{"compound": "PbGe3Sn8S8Te2Se2", "space_group": "Cm", "method": "r2SCAN meta-GGA", "mean distance from Pb to its 6 nearest neighbours [Å]": 3.042, "mean distance from Ge to its 6 nearest neighbours [Å]": 2.905}
{"compound": "Pb5HgSe6", "space_group": "C2/m, No. 12", "method": "r2SCAN meta-GGA", "mean distance from Pb to its 6 nearest neighbours [Å]": 3.079}
{"compound": "Cd3Pb5Sn2Se4Te6", "space_group": "C2, No. 5", "method": "r2SCAN meta-GGA", "mean distance from Pb to its 6 nearest neighbours [Å]": 3.170, "mean distance from Cd to its 6 nearest neighbours [Å]": 3.075}
{"compound": "Pb2Ta2O7", "space_group": "C2/m, No. 12", "method": "HSE06 hybrid DFT", "mean distance from Pb to its 6 nearest neighbours [Å]": 2.535}